First-principles data

A surface Ni atom (bonded to 4 Si, and to F of the adsorbate; 0.1 Å above the adsorbate-free surface's top heavy atom) beside intact adsorbed SF4 on bare (010) surface of NiSi (space group Pnma, b < a and b < c) (coverage 0.89 × 10¹⁴ cm⁻²) was studied in r2SCAN+rVV10 (remark: the thin slab distorts; the surface is metastable, as it has a lower form; at best metastable, as a reacted form is lower), where its shortest bond length Ni-Si equals 2.22 Å, its longest bond length Ni-Si equals 2.36 Å and its bond length Ni-F (to the adsorbate) equals 2.05 Å.
Within detailed balance with unit sticking on optB88-vdW//rev-vdW-DF2, cyclo[C(CH3)(SiCl3)CHCHCHCH]* on Sc/Si-terminated ScSi (010) (cell axes c < a < b) (remark: the same calculation in rev-vdW-DF2 missed its lab check on binding energies; some starts fell apart, so it may be short-lived) is found to have a log10 of the desorption rate constant in s⁻¹ (200 °C) of 1.4, a log10 of the desorption rate constant in s⁻¹ (300 °C) of 4.3 and a log10 of the desorption rate constant in s⁻¹ (400 °C) of 6.4.
Within rev-vdW-DF2, the elementary step AlH(CH3)2* → Al(CH3)2* + H* on IrAl(110) (Al/Ir termination, CH3 precoverage 7.8 nm⁻²) (A = 1.02 nm²) (remark: this method puts whole depositions too far uphill; an adsorbed state may be short-lived) is found to have a reaction energy (each species adsorbed separately) of -0.50 eV.
Within DFT-r2SCAN, potassium substituting for nickel (K_Ni) in cubic AlNi (space group No. 221) (rich limits from the elemental reference phases or the onset of spontaneous vacancy formation, neglecting secondary compound phases) (remark: not checked against measurements; may not be converged with the cell's size) is found to have a solution energy (Ni-rich, K from bulk K) of 7.05 eV and a solution energy (Al-rich, K from bulk K) of 6.00 eV.
The hafnium-nitrogen pair (Hf_Y–N_O) in cubic O3Y2 (defect charge 0, C1 point symmetry) was studied in PBEsol at r2SCAN's lattice, where its bond length N-Hf (at the defect) equals 2.042 Å.
Within DFT-r2SCAN, an O atom (bonded to 2 In and 2 Zn; 2.49 Å from the defect) at an O vacancy with one H 2.6 Å away (charge -1; as H on metal; the missing O was bonded to 1 In, 1 Ga and 2 Zn; the metals nearest to the vacant site are Ga at 1.6 Å, In at 1.7 Å, Zn at 2.2 Å, Zn at 2.3 Å and Zn at 3.6 Å) in non-crystalline In–Ga–Zn oxide with [In]:[Ga]:[Zn] = 2:1:1 (remark: not checked against measurements; a learned potential made the glass; metals trap two of the electrons, and in HSE06 such forms are almost never as stable as charge +1; without the cell's charged background, about 0.2 eV higher per unit of positive charge; with the core hole its sign may differ) is found to have an initial-state O 1s binding-energy shift (relative to its element's mean in the defect-free film) of 0.01 eV and an initial-state O 1s binding-energy shift (relative to the same atom without the defect) of 0.14 eV.
Within DFT-HSE06, the calcium-phosphorus pair (Ca_Ga–P_N) in hexagonal GaN (lowest-energy structure taken separately for each charge) (remark: not checked against measurements) is found to have a relaxation volume (charge 0) of 24.4 Å³, a slope of the formation energy with tensile biaxial strain in the (001) plane (charge 0) of -638 meV/% and a slope of the formation energy with tensile strain under uniaxial stress along [100] (charge 0) of -217 meV/%.
Within PBE0-D3(BJ)/SMD//B3LYP-D4, Si–N bond scission by aqueous HF/HCl in the SiN_x model cluster Si(NH2)(OH)2-NH2 (3 extra explicit H2O, [preassociated etchant] = 1 M, associative mechanism) (remark: this method missed its lab check; the change with temperature is unreliable; ωB97M-V's Si-N barriers are far below those from measured etch rates) is found to have a log10 of the Eyring rate per bond in s⁻¹ (80 °C, 1 mol/L of preassociated etchant) of 6.9.
Within r2SCAN+rVV10//rev-vdW-DF2, the reaction HCHO* → HCO* + H* on Si-terminated HfSi(210) (axes b < c < a) (remark: the same calculation in rev-vdW-DF2 missed its lab check) is found to have an activation barrier from the adsorbed reactant of 0.86 eV and an energy of the transition state relative to the gas-phase reactant of -1.22 eV.
Within optB88-vdW//rev-vdW-DF2, the reaction Rh(CH2CHCHCH2)(Cp)* → Rh(CH2CHCHCH2)* + (Cp)* on Rh(111) precovered with 10.2 O per nm² (1.57 nm² cell) (remark: the same calculation in rev-vdW-DF2 missed its lab check on clean surfaces' barriers; an adsorbate's ring lies on the surface, and has nearly left its metal; the saddle has no imaginary mode on a rigid slab) is found to have an activation barrier from the adsorbed reactant of 0.14 eV.
Within DFT-HSE06, nitrogen substituting for oxygen (N_O) in orthorhombic HfO2 (space group No. 29) (O site in a shell of 4 Hf, mean radius 2.18 Å, charge states 0 and -1 with net moments of 1 μB and 0 μB respectively, the 0 state being metastable) (remark: such energies were too low in their lab check) is found to have a vertical emission energy if radiative (electron capture at charge 0) of 3.20 eV, a vertical photoionization energy (electron release from charge -1) of 5.64 eV, a vertical emission energy if radiative (hole capture at charge -1) of 0.45 eV and a vertical photoionization energy (hole release from charge 0) of 2.89 eV.
a single Pt adatom on one layer of pseudomorphic Cu on Pt(111) was studied in transition-state theory on PBEsol (remark: not checked against measurements; the added element's arrangement is assumed; the prefactor is assumed, and may be tenfold off), where its rate per path of hopping in the easiest direction (25 °C) equals 4.6e+10 s⁻¹ and its rate per path of hopping in the easiest direction (100 °C) equals 1.5e+11 s⁻¹.